First-principles data

Crystal & Symmetry & Case & Method & Result \\
\hline
monoclinic K2Cu2MgCl6 & C2/m, #12 & - & r2SCAN+rVV10 shifted to the HSE06 gap & refractive index extrapolated to infinite wavelength 1.73; high-frequency relative permittivity 2.98; refractive index at 589 nm 1.76; birefringence Δn at long wavelengths 0.038; double refraction for 589 nm light 0.037; νd 32 \\
Ba2NiPdSb2 & P-6m2 & - & r2SCAN+rVV10 & ΔEf -0.85 eV/atom \\
wadeite-type Rb2ZrSi3O9 & - & - & r2SCAN meta-GGA & Rb 4p PDOS per atom integrated over occupied states 6.0; barycentre of the filled part of the Rb 4p band referenced to the valence band edge Ev -8.69 eV; Zr 4d PDOS per atom integrated over occupied states 1.7; barycentre of the filled part of the Zr 4d band referenced to the valence band edge Ev -3.07 eV; Si 3p PDOS per atom integrated over occupied states 0.9; barycentre of the filled part of the Si 3p band referenced to the valence band edge Ev -4.13 eV \\
orthorhombic Nb3AuN & Cmcm, #63 & - & r2SCAN meta-GGA & average imaginary part of the interband relative permittivity (800–2500 nm) 43 \\
monoclinic Y6Bi2As3Te & C2/m, #12 & - & r2SCAN+rVV10 & mean Bader effective charge QB of Y 1.76 e; mean Bader effective charge QB of Bi -1.67 e; mean Bader effective charge QB of As -1.92 e; mean Bader effective charge QB of Te -1.43 e \\
tetragonal Zr5Ga2Sb & I4/mcm, #140 & - & r2SCAN meta-GGA & ρλ product along the least favorable axis 24.2 ×10⁻¹⁶ Ω m² \\
monoclinic Ti4Rh2In5 & P2/m, #10 & - & r2SCAN meta-GGA & NN Ti–Rh separation 2.56 Å; NN Rh–In separation 2.80 Å; NN Ti–In separation 2.97 Å \\
LaAg2Si2 & I4/mmm & - & r2SCAN meta-GGA & principal EFG component Vzz at the Si site 1.25 ×10²¹ V/m²; asymmetry parameter of the electric field gradient at Si 0.00 \\
Zr4GeAs7 & Pm & - & r2SCAN meta-GGA & volume 19.1 Å3/atom \\
hexagonal K2S & P6_3/mmc, #194 & - & r2SCAN meta-GGA & r2SCAN band gap without spin-orbit coupling 2.90 eV \\
monoclinic NaGa(SO4)2 & C2/m, #12 & - & HSE06 hybrid DFT & calculated Eg (direct) 6.82 eV; calculated electronic band gap Eg with SOC included 6.57 eV \\
orthorhombic Y2Pt & Cmc2_1, #36 & - & r2SCAN meta-GGA & volume 26.2 Å3/atom \\
CaGaSi & P-6m2 & - & r2SCAN meta-GGA & size of the Ga NMR quadrupolar coupling CQ 7.16 MHz; max. NQR freq. (Ga) 3.58 MHz; principal EFG component Vzz at the Si site -1.20 ×10²¹ V/m²; asymmetry parameter of the electric field gradient at Si 0.00 \\
tetragonal BaPbSnBr6 & P4_2nm, #102 & - & r2SCAN+rVV10 & mean atoms-in-molecules (AIM) basin volume for Ba 28.7 Å^3; mean atoms-in-molecules (AIM) basin volume for Pb 25.6 Å^3; mean atoms-in-molecules (AIM) basin volume for Sn 23.6 Å^3; mean atoms-in-molecules (AIM) basin volume for Br 43.6 Å^3 \\
monoclinic Ba2In2Sn2P & C2/m, #12 & - & r2SCAN meta-GGA & volume 32.1 Å3/atom \\
PrOs2 & Fd-3m & - & r2SCAN meta-GGA & Drude plasma energy ħΩ_p 4.10 eV; r.m.s. Fermi speed 3.24 ×10⁵ m/s; product of electrical resistivity ρ and carrier mean free path λ 10.9 ×10⁻¹⁶ Ω m² \\
La4SnGeO & Cmcm & - & r2SCAN meta-GGA & magnetization M 0.20 μB/atom \\
rhombohedral BaCa6V4O17 & R-3m, #166 & - & r2SCAN meta-GGA & principal EFG component Vzz at the Ba site 14.5 ×10²¹ V/m²; asymmetry parameter of the electric field gradient at Ba 0.00; size of the Ba NMR quadrupolar coupling CQ 82.6 MHz; max. NQR freq. (Ba) 41.3 MHz; principal EFG component Vzz at the Ca site 3.19 ×10²¹ V/m²; asymmetry parameter of the electric field gradient at Ca 0.22 \\
cubic Sc6Ru7Al16 & Fm-3m, #225 & Ru-99 Mossbauer data & r2SCAN meta-GGA & ⟨δ⟩ relative to Ru metal -0.16 mm/s \\
hexagonal Sr2NiZn2P3 & P6_3/mmc, #194 & - & r2SCAN meta-GGA & mean atoms-in-molecules (AIM) basin volume for Sr 18.4 Å^3; mean atoms-in-molecules (AIM) basin volume for Ni 17.1 Å^3; mean atoms-in-molecules (AIM) basin volume for Zn 14.1 Å^3; mean atoms-in-molecules (AIM) basin volume for P 26.4 Å^3 \\
tetragonal Fe2CuAl & I4/mmm, #139 & - & r2SCAN meta-GGA & width of the energy range where the principal components of Re ε differ in sign 0.00 eV; average imaginary part of the interband relative permittivity (800–2500 nm) 26 \\
rhombohedral Cu6Zn8Al & R-3, #148 & - & r2SCAN meta-GGA & imaginary dielectric function ε2 (interband only) at 3 eV 13; imaginary dielectric function ε2 (interband only) at 5 eV 5.2 \\
cubic HfTiMnRu & F-43m, #216 & - & r2SCAN meta-GGA & imaginary dielectric function ε2 (interband only) at 0.5 eV 50; imaginary dielectric function ε2 (interband only) at 0.75 eV 35; imaginary dielectric function ε2 (interband only) at 1 eV 27; imaginary dielectric function ε2 (interband only) at 1.25 eV 33; imaginary dielectric function ε2 (interband only) at 1.5 eV 30; imaginary dielectric function ε2 (interband only) at 2 eV 19 \\
tetragonal Sr2Rh3IrGa4 & P-4m2, #115 & - & r2SCAN meta-GGA & width of the energy range where the principal components of Re ε differ in sign 0.00 eV; average imaginary part of the interband relative permittivity (800–2500 nm) 39 \\